1. ordered Li2ZrSi0.5Ge0.5O5 (No. 115): PBE cell volume per atom 11.6 Å3/atom
2. RuCo4Si10 (C2/m), at 8 GPa: PBE longest Si bond length in the first coordination shell 2.844 angstrom, ΔV/V_0 -4.204 %
3. delafossite ScAgO2 (R-3m): PBEsol cell volume per atom 13.6 Å3/atom
4. Al3PAs2 (Imm2): PET-OMat-S (machine-learned potential) VRH shear modulus G 41.38 GPa, Young's modulus (Voigt–Reuss–Hill average) 104.1 GPa, ν_VRH 0.258, empirical Vickers hardness estimate 6.248 GPa, longitudinal wave velocity of the polycrystalline aggregate 6.292 km/s, transverse elastic wave velocity in the polycrystal 3.593 km/s